Simulation summary

At the HSE03 level, a (010) slab of CsCl2 (C2/m) (4.7 Å thick layer) shows a computed E_gap of 3.35 eV.